Task: estimate the HSE result for BaNiGe2 in R-3m.
Answer: density of states within about 0.2 eV of the Fermi energy 0.297 states/eV per atom and average electron speed at the Fermi level 7.482 10⁵ m/s

Task: estimate the rVV10 result for Mn$_2$CoS$_2$O$_4$ in Cm, No. 8.
Answer: density of states within about 0.2 eV of the Fermi energy 0.419 states/eV per atom and largest local spin magnetic moment μ$_{spin}$ 2.596 Bohr magnetons